Computed values

We ran optB88-vdW//rev-vdW-DF2 on the decomposition of surface-bound RhF4 to surface-bound RhF3 and fluorine adatom on Rh(111) (remark: the same calculation in rev-vdW-DF2 missed its lab check) and found that its activation energy from the adsorbed reactant is 0.69 eV.
We ran PBEsol on perovskite SrTiO3 ((111) film clamped to the lattice of SrIrO3, space group Cc, pseudocubic axes a ≤ b ≤ c, single domain at 0 K and fixed strain) (remark: the same calculation in r2SCAN+rVV10 missed its lab check; functionals disagree on how polar it is; seems to include a switch that may be irreversible; the cell is polar, so this may be a frozen ferroelectric's response; its symmetry isn't settled; r2SCAN+rVV10 missed a lab check of how strain shifts anatase's soft mode; omits the quantum motion that keeps real SrTiO3 non-polar) and found that its electric-field-induced polarisation at 1 MV/cm along the softer of the two film-normal directions is 39.01 μC/cm² and its out-of-plane Wst at 1 MV/cm (softer field polarity) is 5.27 J/cm³.
We ran LAK on r2SCAN geometries on a Zn atom (bonded to 3 O; 3.95 Å from the defect) at an O vacancy (charge 0; the missing O was bonded to 1 Ga and 2 Zn; nearest metals Ga at 1.5 Å, Zn at 1.7 Å, Zn at 1.9 Å, Ga at 2.7 Å and Ga at 2.7 Å) in a-InGaZnO4 (cooling rate 270 K/ps) (remark: such values missed their lab check; a learned potential made the glass; includes a lasting rearrangement of the glass) and found that its C_Q (e²qQ/h) of ⁶⁷Zn is -51.7 MHz.
We ran scalar-relativistic ωB97M-V on an isolated pair of neutral K and Hg atoms (lowest electronic state found, relative to the separate atoms) (remark: not checked against measurements) and found that its energy relative to the separated atoms at R = 2.2 Å is 3.107 eV, its energy relative to the separated atoms at R = 2.4 Å is 1.712 eV, its energy relative to the separated atoms at R = 2.6 Å is 0.909 eV, its energy relative to the separated atoms at R = 2.8 Å is 0.451 eV, its energy relative to the separated atoms at R = 3 Å is 0.196 eV and its energy relative to the separated atoms at R = 3.25 Å is 0.038 eV.
When Ga on Si's site next to interstitial Li in diamond cubic Si [Fd-3m] (in its lowest form at each charge) is calculated with HSE06, the Ω_rel at q = 0 is 8.8 Å^3, the dE_f/dε for biaxial strain in the (001) plane, tension positive, q = 0 is -67 meV/%, the rate of change of the formation energy with uniaxial-stress tensile strain along [110], q = 0, lowest value over orientations is -34 meV/% and the rate of change of the formation energy with uniaxial-stress tensile strain along [110], q = 0, highest value over orientations is -28 meV/%.
When vacancy-assisted Cu migration in tetragonal Ta4N3 [I4/mmm, No. 139] (atomically ordered alloy, impurity substituting for tantalum and paired with a vacant tantalum site) is calculated with optB86b-vdW on r2SCAN geometries (remark: the same calculation in r2SCAN missed its lab check), the diffusion activation energy at constant vacancy concentration is 3.80 eV.
We ran HSE06-D3(BJ)//r2SCAN+rVV10 on the reaction AlH2* + F* → Al vacancy + AlH2F(g) at a top Al atom (originally bonded to 5 F) on (11-20) face of alpha-AlF3 (1.39 nm² slab cell) (remark: not checked against measurements) and found that its etch product desorption energy is 3.35 eV.
We ran r2SCAN on an isolated Zn atom dissolved in compacted a-SiO2 (for q = +1, averaged over cells with only the lowest-energy site of each counted) (remark: this method missed its lab check; the glass is a bond-switching model) and found that its nearest-neighbour distance from Zn is 2.14 Å.
When a free-standing 1.23 nm thick (111) film of cubic CoSi2 (cobalt disilicide) [Fm-3m, No. 225] (12 atomic layers thick, terminated on each side by Si 0.77 Å above the next Co plane before relaxation, ordered top-side F adsorption at 8.2×10¹⁴ atoms/cm², [10-1] transport at 300 K) is calculated with r2SCAN (remark: not checked against measurements), the ballistic conductance divided by width (Gb/W) is 11.0 G₀/nm, the specific ballistic conductance Gb/A is 0.696 ×10¹⁵ S/m², the conductance per unit cross section relative to bulk in the ballistic limit is 0.871, the fraction of bulk conductivity at the same constant scattering time is 0.695 and the G_bal/G_bal,clean along the same crystal direction is 0.813.
We ran PBEsol on TiO2 (anatase, 8 f.u.) with Ti partially replaced by 2 La and 1 W (most favorable arrangement found, P1 symmetry, no external stress) (remark: not checked against measurements; the anatase cell is probably only metastable; the anatase cell is partly reconstructed) and found that its frequency of the lowest optical mode at Γ in the 24-atom cell without LO-TO splitting is 46 cm⁻¹ and its frequency of the hardest optical Γ mode in the 24-atom cell with no LO-TO correction is 889 cm⁻¹.
When H3O⁺-mediated Ge–Te bond hydrolysis in GeH2(OH)–TeGeH3 (GeTe cluster model) in aqueous solution (extra explicit H2O: 3, etchant: 1 mol/L, pathway: direct, no adduct) is calculated with r2SCAN-D4/SMD//B3LYP-D4 (remark: this method missed its lab check; probably too high, as the hydronium must stay beside the bond), the Gibbs free energy of the reactant complex relative to the separated reactants at 25 °C is 19.6 kJ/mol, the Gibbs energy of the first transition state relative to the separated reactants (3 H transfers, 25 °C) is 91.0 kJ/mol, the intermediate Gibbs free energy w.r.t. reactants at infinite separation (unbroken bond, 25 °C) is 90.6 kJ/mol, the Gibbs energy of the second transition state relative to the separated reactants (Ge-O forms and Ge-Te breaks, 25 °C) is 98.2 kJ/mol and the ΔG of the product complex vs. separated reactants (25 °C) is 54.5 kJ/mol.
When an antiparallel bilayer of SnS2 in AbC AcB stacking (under a vertical pressure of 8 GPa, sites lettered from the bottom, anions in capitals) is calculated with HSE06-D3(BJ) on r2SCAN+rVV10 geometries (remark: not checked against measurements), the Δφ (electrostatic potential in vacuum, above minus below) is 73.9 mV.
We ran rev-vdW-DF2 on Al(C2H5)Cl adsorbed on Al/Co-terminated CoAl(110) and found that its d(Al_ads–Co_surf), shortest is 2.26 Å, its shortest adsorbate-surface Al-Al bond length is 3.01 Å, its d(Cl_ads–Co_surf), shortest is 2.41 Å, its internal Al-C bond length of the adsorbate is 1.97 Å, its longest C–H bond in the adsorbed species is 1.11 Å and its C-C bond length of the adsorbed species is 1.53 Å.
When a surface Ti atom (bonded to 5 N, and to Cl of the adsorbate; level with the adsorbate-free surface's top heavy atom; one of 5 alike) beside the adsorbed product of the step MoCl5 → MoCl4* + Cl* on clean TiN(100) slab (surface concentration Γ = 0.86 nm⁻²) is calculated with PBEsol ΔSCF on r2SCAN+rVV10 geometries (remark: its lab check passed, but had no case like this; its calibration, in a metal, may not carry over; the product may have lower forms), the Ti 2p3/2 core-electron binding energy (CEBE) from EF on a scale anchored to one measured line is 454.88 eV.
When Ar at an interstitial site in cubic Mo (molybdenum) [Im-3m, No. 229] (ground-state configuration, Ar in 4-fold Mo coordination, gaseous Ar as reservoir) is calculated with RPBE on rescaled r2SCAN geometries (remark: not checked against measurements), the E_sol (no ZPE) is 12.87 eV and the impurity solution energy after r2SCAN zero-point correction is 12.94 eV.
When gaseous WFCl3⁻ (quartet, anion of: trichlorofluorotungsten) is calculated with r2SCAN-D4//ωB97X-D3(BJ) (remark: the doublet is spin-contaminated, so the true gap may differ much), the Eel(doublet) − Eel(quartet) is 0.33 eV.
When the gas-phase dissociative electron attachment e⁻ + IrCp(CO) → Ir(CO) + Cp⁻ is calculated with r2SCAN-D4//ωB97X-D3(BJ) (remark: not checked against measurements; a ground state's spin is unsure), the thermodynamic threshold (T = 0 K) is 1.53 eV.
When C trapped at a vacancy of Al in RuAl [Pm-3m] (C next to 4 Ru and 1 Al, including the vacancy's formation, C taken from diamond, removed Al referred to the pure element) is calculated with r2SCAN (remark: not checked against measurements), the E_sol (no ZPE) is 3.96 eV.
We ran scalar-relativistic r2SCAN on an isolated pair of neutral Co and Rh atoms (lowest electronic state found, spin-unrestricted) and found that its net number of unpaired spins at a separation of 0.7 Å is 2, its net number of unpaired spins at a separation of 0.8 Å is 2, its net number of unpaired spins at a separation of 0.9 Å is 2, its net number of unpaired spins at a separation of 1.3 Å is 2, its net number of unpaired spins at a separation of 1.4 Å is 2 and its net number of unpaired spins at a separation of 1.5 Å is 2.
We ran DD-PBE0 on HSE06 geometries on a complex of C on the N site and an Al monovacancy in wurtzite aluminum nitride [P63mc, No. 186] (charge -1, spin 1/2, about Cs symmetry, nucleus: C with 3 Al at 1.93 to 1.94 Å, part of the defect, 3.4 Å from the atom with the most spin) (remark: this charge is never the stable one) and found that its ¹³C isotropic hyperfine parameter a_iso is 1.21 MHz, its ¹³C anisotropic hyperfine parameter b (A∥ = a + 2b) is -4.92 MHz and its spin-up minus spin-down electron count in the atom's Voronoi cell is -0.028 electrons.
We ran RPBE on r2SCAN geometries on slip by 1/6[11-2] on (111) in Al3Sc [Pm-3m] (between atomic planes 2.43 Å apart, under 3% tensile strain along the plane's normal, counting the work against that constant stress) (remark: not checked against measurements) and found that its unstable SFE with out-of-plane relaxation only is 374 mJ/m² and its γ-surface energy at the full slip vector, atoms relaxed only perpendicular to the slip plane is 322 mJ/m².
When the decomposition of surface-bound CH2CH to surface-bound CH2C and hydrogen adatom on Cu(111) is calculated with harmonic transition-state theory on optB88-vdW//rev-vdW-DF2 (remark: the same calculation in rev-vdW-DF2 missed its lab check on barriers), the log10(kf/s⁻¹) at 200 °C is 3.6, the log10(kf/s⁻¹) at 300 °C is 5.3, the log10(kf/s⁻¹) at 400 °C is 6.4 and the log10 of the reverse rate constant in s⁻¹ at 300 °C, per site at unit coverages is 7.2.
When P on F's site in CaF2 [Fm-3m] is calculated with DD-RSH-CAM (remark: an unsure finite-size correction; the carriers may be the host's own; a charge may not be stable; the host's gap may be too wide), the ε(+4/+6) − Ev is 5.16 eV and the Ec − ε(+4/+6) is 8.18 eV.
We ran PW6B95-D3(BJ)//ωB97X-D3(BJ) on the gas-phase reaction WCl5 + SiF(OSiH3)3 → WCl4F + SiCl(OSiH3)3 (second reactant: a molecular model of a fluoride; surface modeled: silica) (remark: not checked against measurements; strong spin-orbit coupling is left out) and found that its enthalpy of activation at 298 K (doublet pathway, from separated reactants) is 64.2 kJ/mol.